Calculated properties

crystal  symmetry  system  measured  theory  result
VPO$_5$ (oxovanadium(V) phosphate)  C2/c  -  -  r2SCAN  density 3.50 g/cm³; energy above competing phases 290 meV/atom; cohesive energy 5.32 eV/atom
Ag$_2$NbTaTe$_5$  P$\bar{1}$  -  -  r2SCAN+rVV10  density 7.91 g/cm³; energy above competing phases 42 meV/atom; cohesive energy 4.09 eV/atom; states at Fermi level 0.38 per eV per atom
PtVSbS6  P2/m  -  -  HSE06+D3  density 5.41 g/cm³
TaMoC  P4/nmm  no spin  -  r2SCAN  density 12.44 g/cm³; cohesive energy 7.53 eV/atom; states at Fermi level 0.558 per eV per atom
GaMoNbO$_7$  P$\bar{1}$  -  -  r2SCAN+rVV10  density 5.53 g/cm³; energy above competing phases 25 meV/atom; cohesive energy 5.96 eV/atom
AlNi$_2$W  P$\bar{1}$  -  -  r2SCAN  density 10.86 g/cm³; energy above competing phases 70 meV/atom; states at Fermi level 0.41 per eV per atom
GeNbO$_6$Sc  P2$_1$/c  -  -  r2SCAN  density 5.26 g/cm³; energy above competing phases 45 meV/atom; cohesive energy 6.29 eV/atom
O$_3$TaTi  Pmn2$_1$  -  -  r2SCAN+U  density 8.13 g/cm³; energy above competing phases 68 meV/atom
BaBi$_2$Fe$_3$MnO$_{10}$Rb  Pmm2  -  -  r2SCAN  density 7.06 g/cm³; cohesive energy 4.72 eV/atom
F$_{13}$Ge$_2$NSc$_2$  P$\bar{1}$  -  -  r2SCAN+rVV10  density 3.55 g/cm³; energy above competing phases 110 meV/atom; cohesive energy 4.94 eV/atom
Ca$_2$OSe  Pmmm  -  -  r2SCAN  density 3.60 g/cm³; energy above competing phases 109 meV/atom; cohesive energy 5.05 eV/atom
VRhGe  Pnma  -  -  r2SCAN  density 8.59 g/cm³; energy above competing phases -15 meV/atom; cohesive energy 5.19 eV/atom; states at Fermi level 0.77 per eV per atom
O$_5$Sc$_2$Ti  Pmmn  -  -  r2SCAN+rVV10  density 3.66 g/cm³; cohesive energy 7.11 eV/atom
AsMg$_3$P$_2$Y  R3m  -  -  r2SCAN+rVV10  density 3.38 g/cm³; energy above competing phases 58 meV/atom; cohesive energy 3.90 eV/atom
anatase titanium(IV) oxide  -  NSP calculation  TiO2 (anatase, I41/amd): density = 3830 kg/m³, or 3.83 g/cm³  r2SCAN+U+rVV10  density 3.88 g/cm³
Ti2V3P5  C2221  -  -  r2SCAN+rVV10  density 4.53 g/cm³; energy above competing phases 39 meV/atom; cohesive energy 5.29 eV/atom; states at Fermi level 0.38 per eV per atom
HfMnSc$_2$Se$_6$  C2/m  -  -  r2SCAN+rVV10  density 5.62 g/cm³; energy above competing phases 17 meV/atom; cohesive energy 5.10 eV/atom
Pd$_3$S$_2$Sn$_2$  R$\bar{3}$m  -  -  r2SCAN+rVV10  density 7.72 g/cm³; energy above competing phases 97 meV/atom; cohesive energy 4.23 eV/atom; states at Fermi level 0.39 per eV per atom
Pb3O2  P4/nmm  -  -  r2SCAN+rVV10  density 9.28 g/cm³; energy above competing phases 83 meV/atom; cohesive energy 3.94 eV/atom; states at Fermi level 0.22 per eV per atom
Co$_{15}$Lu$_2$Ru$_2$  R$\bar{3}$m  -  -  r2SCAN  density 9.88 g/cm³; energy above competing phases 29 meV/atom; cohesive energy 4.92 eV/atom; states at Fermi level 0.66 per eV per atom
triclinic Ir$_{5}$Bi intermetallic  P$\bar{1}$, No. 2  -  -  r2SCAN  density 17.74 g/cm³; energy above competing phases 45 meV/atom; states at Fermi level 0.76 per eV per atom
Ni$_2$SnTe$_3$  Pc  -  -  r2SCAN+rVV10  density 8.14 g/cm³; cohesive energy 3.67 eV/atom; states at Fermi level 0.522 per eV per atom
GeMn$_8$  I4/mmm  -  -  r2SCAN  density 6.60 g/cm³; energy above competing phases 31 meV/atom; cohesive energy 3.34 eV/atom; states at Fermi level 0.56 per eV per atom
Co$_2$Sb$_4$Zn$_3$  C2/m  -  -  r2SCAN+rVV10  density 7.67 g/cm³; energy above competing phases 123 meV/atom; cohesive energy 2.91 eV/atom; states at Fermi level 0.14 per eV per atom
C21N  P-1  -  -  r2SCAN+rVV10  density 2.33 g/cm³; energy above competing phases 40 meV/atom; cohesive energy 7.54 eV/atom
Ge$_2$Se$_7$W  C2  -  -  r2SCAN+rVV10  density 5.59 g/cm³; energy above competing phases 69 meV/atom; cohesive energy 3.84 eV/atom
Ta2MnB4  Immm  -  -  r2SCAN  density 10.92 g/cm³; energy above competing phases 132 meV/atom; cohesive energy 6.85 eV/atom; states at Fermi level 0.23 per eV per atom
Se$_3$Si$_2$  R$\bar{3}$  -  -  r2SCAN+rVV10  density 3.71 g/cm³; energy above competing phases 10 meV/atom; cohesive energy 3.99 eV/atom
Ta4Si  Pbcm  -  -  r2SCAN  density 14.71 g/cm³; energy above competing phases 91 meV/atom; cohesive energy 7.60 eV/atom; states at Fermi level 0.80 per eV per atom
β-ZrSi  Cmcm  -  ZrSi (phase not stated): density = 5.65 g/cm³ (X-ray density)  r2SCAN  density 5.62 g/cm³; cohesive energy 6.16 eV/atom; states at Fermi level 0.244 per eV per atom
MnN$_5$Zr$_3$  P2$_1$/c  -  -  r2SCAN  density 5.69 g/cm³; energy above competing phases 18 meV/atom; cohesive energy 6.43 eV/atom
GeNbTe$_4$Ti  P2$_1$/c  -  -  r2SCAN+rVV10  density 6.50 g/cm³; energy above competing phases 42 meV/atom; cohesive energy 4.27 eV/atom